Calculated properties

compound; symmetry; case; method; remark; result
MgBeMn2Ga3AlMo3O16; P3m1; temperature: 300; Boltzmann equation in r²SCAN; without scattering by spins; "mean lattice thermal conductivity in r2SCAN at 300 K 11.0 W/(m K); lattice thermal conductivity in its worst direction at 300 K by the Boltzmann equation in r2SCAN 8.65 W/(m K); ratio of the best direction's lattice thermal conductivity to the worst's at 300 K by the Boltzmann equation in r2SCAN 1.40"
tetragonal GaGe2LiN4; I-42m, #121; temperature: 300; Boltzmann equation in r²SCAN; -; "mean lattice thermal conductivity in r2SCAN at 300 K 77.2 W/(m K); lattice thermal conductivity in its worst direction at 300 K by the Boltzmann equation in r2SCAN 75.06 W/(m K); ratio of the best direction's lattice thermal conductivity to the worst's at 300 K by the Boltzmann equation in r2SCAN 1.04; mean width of the phonons, as a share of their frequency, at 300 K by the Boltzmann equation in r2SCAN 0.31 %; share of the lattice thermal conductivity that is tunnelling between modes at 300 K by the Boltzmann equation in r2SCAN 0.23 %"
tetragonal AgGeInTe4; I-4, #82; temperature: 300; Boltzmann equation in r²SCAN; -; "mean lattice thermal conductivity in r2SCAN at 300 K 1.82 W/(m K); lattice thermal conductivity in its worst direction at 300 K by the Boltzmann equation in r2SCAN 1.63 W/(m K); ratio of the best direction's lattice thermal conductivity to the worst's at 300 K by the Boltzmann equation in r2SCAN 1.37; mean width of the phonons, as a share of their frequency, at 300 K by the Boltzmann equation in r2SCAN 1.89 %; share of the lattice thermal conductivity that is tunnelling between modes at 300 K by the Boltzmann equation in r2SCAN 2.45 %"
GaSiCN; R3m; temperature: 300; Boltzmann equation in r²SCAN; -; "mean lattice thermal conductivity in r2SCAN at 300 K 162.2 W/(m K); lattice thermal conductivity in its worst direction at 300 K by the Boltzmann equation in r2SCAN 130.16 W/(m K); ratio of the best direction's lattice thermal conductivity to the worst's at 300 K by the Boltzmann equation in r2SCAN 1.37; mean width of the phonons, as a share of their frequency, at 300 K by the Boltzmann equation in r2SCAN 0.30 %; share of the lattice thermal conductivity that is tunnelling between modes at 300 K by the Boltzmann equation in r2SCAN 0.00 %"
Ca2HfO4; Pbam; temperature: 300; Boltzmann equation in r²SCAN; -; "mean lattice thermal conductivity in r2SCAN at 300 K 9.2 W/(m K); lattice thermal conductivity in its worst direction at 300 K by the Boltzmann equation in r2SCAN 6.03 W/(m K); ratio of the best direction's lattice thermal conductivity to the worst's at 300 K by the Boltzmann equation in r2SCAN 2.46; mean width of the phonons, as a share of their frequency, at 300 K by the Boltzmann equation in r2SCAN 1.89 %; share of the lattice thermal conductivity that is tunnelling between modes at 300 K by the Boltzmann equation in r2SCAN 4.23 %"
orthorhombic Ga2GeN4Zn; Pmn21, #31; temperature: 300; Boltzmann equation in r²SCAN; -; "mean lattice thermal conductivity in r2SCAN at 300 K 90.1 W/(m K); lattice thermal conductivity in its worst direction at 300 K by the Boltzmann equation in r2SCAN 87.95 W/(m K); ratio of the best direction's lattice thermal conductivity to the worst's at 300 K by the Boltzmann equation in r2SCAN 1.06; mean width of the phonons, as a share of their frequency, at 300 K by the Boltzmann equation in r2SCAN 0.45 %; share of the lattice thermal conductivity that is tunnelling between modes at 300 K by the Boltzmann equation in r2SCAN 0.24 %"
monoclinic BeGeLi2S4; Pc, #7; temperature: 300; Boltzmann equation in r²SCAN; -; "mean lattice thermal conductivity in r2SCAN at 300 K 12.1 W/(m K); lattice thermal conductivity in its worst direction at 300 K by the Boltzmann equation in r2SCAN 11.79 W/(m K); ratio of the best direction's lattice thermal conductivity to the worst's at 300 K by the Boltzmann equation in r2SCAN 1.06; mean width of the phonons, as a share of their frequency, at 300 K by the Boltzmann equation in r2SCAN 0.92 %; share of the lattice thermal conductivity that is tunnelling between modes at 300 K by the Boltzmann equation in r2SCAN 1.14 %"
tetragonal Ag2BiGaO12Te2Zn2; I41/acd, #142; temperature: 300; Boltzmann equation in r²SCAN; -; "mean lattice thermal conductivity in r2SCAN at 300 K 1.44 W/(m K); lattice thermal conductivity in its worst direction at 300 K by the Boltzmann equation in r2SCAN 1.16 W/(m K); ratio of the best direction's lattice thermal conductivity to the worst's at 300 K by the Boltzmann equation in r2SCAN 1.35; mean width of the phonons, as a share of their frequency, in r2SCAN at 300 K 4.2 %; share of the lattice thermal conductivity that is tunnelling between modes at 300 K by the Boltzmann equation in r2SCAN 37.41 %"